| formula | symmetry | case | functional | remark | result |
|---|---|---|---|---|---|
| SbP₃ | R3, rhombohedral | - | hybrid DFT (HSE06) | - | theoretical E_gap 1.38 eV |
| Ag₂Cu₃ | P4/nmm, tetragonal | - | GAM | - | theoretical E_gap 0.00 eV |
| Y₁₀Sn₃As₃ | P6̄2m, hexagonal | neutral interstitial oxygen (Oᵢ), 32-atom supercell, referenced to the pure elements | DFT (r2SCAN) | - | energy of formation -5.89 eV |
| C54-titanium disilicide(110) slab | - | thickness t = 6.2 Å | DFT (r2SCAN) | - | surface formation energy 2.04 J/m^2 |
| In₆SnP₄As₂Sb | C2, monoclinic | near configuration | optB86b-vdW | doubtful: it includes the strain energy of another functional's geometry | pair association energy (negative favors association) -0.027 eV |
| Tl₂TiCl₂Br₄ | C2/m, monoclinic | - | DFT (r2SCAN) | - | theoretical E_gap 1.78 eV |
| HfZrTi₂As₂ | Cmcm, orthorhombic | - | hybrid DFT (HSE06) | - | N(E) within ~0.4 eV of EF 0.409 states/eV per atom |
| CrRh₂ | Cmcm, orthorhombic | - | DFT (r2SCAN) | - | theoretical E_gap 0.00 eV |
| Fe₃Co₂PtNi₆ | Pmm2, orthorhombic | neutral nickel antisite on the iron site (NiFe) (next to 2 Co and 10 Ni), 48-atom supercell, referenced to the pure elements | r²SCAN+rVV10 | doubtful: it includes the strain energy of another functional's geometry | energy of formation 0.77 eV |
| Rb₄ZrTiSb₄ | I222, orthorhombic | - | hybrid DFT (HSE06) | - | average volume per atom 42.6 Å³/atom |
| CaIrSn₃(100) slab | I4mm, tetragonal | thickness t = 7.1 Å | DFT-PBEsol | doubtful: the cells may differ in a second way, such as a distortion that only some of them made, so their differences needn't come from the stated change | N(E) within ~0.2 eV of EF 0.538 states/eV per atom |
| alpha-lead dioxide(010) slab | - | thickness t = 11.9 Å | GAM | doubtful: it includes the strain energy of another functional's geometry | surface formation energy 0.77 J/m^2 |
| Ca₂ZnNSb | P4/mmm, tetragonal | neutral missing nitrogen atom (VN), supercell of 30 atoms | DFT (r2SCAN) | - | N(E) within ~0.4 eV of EF 0.145 states/eV per atom |
| V3Cr6Mo3Ge4 | P1 | - | DFT-PBEsol | - | average volume per atom 12.8 Å³/atom |
| Ti5NbC3 | C2/m | Hf substituting for Ti (site 2 of 4), 1 in 20 | DFT (r2SCAN) | - | N(E) within ~0.4 eV of EF 0.560 states/eV per atom |
| scheelite-type barium molybdate | I4₁/a, tetragonal | substitutional antimony on the molybdenum site (SbMo), 1 out of 8 | DFT (r2SCAN) | - | length of lattice vector a 5.636 Å; unit-cell edge length c 12.72 Å; ⟨dNN⟩ (dopant site, 4-fold coordination) 1.883 Å; relative change in volume per atom 0.458 % |